First-principles data

Formula, System, Functional, p-orbital spin population in the atom's PAW sphere [electrons]
monoclinic HfO2, "substitutional palladium impurity at the hafnium site, charge +2, spin 1, about C1 symmetry, nucleus: O with 3 Hf at 2.06 to 2.12 Å, 4.68 Å from the atom with the most spin", HSE06, 0.081